Calculated properties

1. VSrF6 (space group P-1): r2SCAN+U magnetisation 0.12 T
2. FeNiIr4Ga2 (space group P4/mmm): r²SCAN magnetisation 0.70 T, spin polarisation at Fermi level -64 %
3. PuBiCl6 (space group R-3): r2SCAN+rVV10 magnetisation 0.25 T
4. Sc10Sn3Te3 (space group P-62m): r²SCAN magnetisation 0.11 T, spin polarisation at Fermi level 27 %
5. Mn2LaSr2O7 (space group I4mm): r2SCAN+U magnetisation 0.54 T, spin polarisation at Fermi level 100 %
6. YGd5N6 (space group C2/m): r²SCAN magnetisation 2.23 T, spin polarisation at Fermi level 100 %
7. Fe5Si3O12 (space group Cc): r2SCAN+U magnetisation 0.29 T
8. Ag3K4RbF12 (space group Im-3): r²SCAN magnetisation 0.062 T, spin polarisation at Fermi level 100 %
9. FeRh3Ga2 (space group P4/mmm): r²SCAN magnetisation 0.63 T, spin polarisation at Fermi level -48 %
10. TcNaRbO4 (space group I-4): r²SCAN magnetisation 0.071 T
11. Sr12Ba (space group I4/m): r²SCAN magnetisation 0.038 T, spin polarisation at Fermi level -8 %
12. Al3PdY3 (space group C2/m): r²SCAN magnetisation 0.047 T, spin polarisation at Fermi level 18 %
13. FeCo4Zn (space group Cmmm): r²SCAN magnetisation 1.72 T, spin polarisation at Fermi level -60 %
14. C7H5FN3S4 (space group P-421m): r2SCAN+rVV10 magnetisation 0.048 T
15. NiV5P6O24 (space group P1): r2SCAN+U magnetisation 0.027 T
16. Al8TiSc3 (space group R3m): r²SCAN magnetisation 0.014 T, spin polarisation at Fermi level -13 %
17. Co6Fe5Ge (space group Immm): r²SCAN magnetisation 2.14 T, spin polarisation at Fermi level 4 %
18. Pd2MnSc (space group Fm-3m): r²SCAN magnetisation 0.80 T, spin polarisation at Fermi level -3 %
19. PtBiBa2O6 (space group Fm-3m): r²SCAN magnetisation 0.045 T, spin polarisation at Fermi level -63 %
20. Mg5La4Ba (space group P4/mmm): r²SCAN magnetisation 0.004 T, spin polarisation at Fermi level 14 %
21. GaRh4Ti5 (space group P4/mmm): r²SCAN magnetisation 0.091 T, spin polarisation at Fermi level 10 %
22. PtIrCa (space group Imma): r²SCAN magnetisation 0.025 T, spin polarisation at Fermi level -3 %
23. AuNiFe2 (space group P4mm): r²SCAN magnetisation 1.46 T, spin polarisation at Fermi level -54 %
24. Co12Fe5Y2 (space group R-3m): r²SCAN magnetisation 1.56 T, spin polarisation at Fermi level -63 %